We ran RPA+rSE@PBEsol//r2SCAN+rVV10 on NH3 adsorbed on α-quartz SiO2(0001) with 9.7 F per nm² (coverage 0.70 per nm², intact) (remark: not checked against measurements) and found that its ΔE<sub>ads</sub> (negative means binding) is -0.63 eV.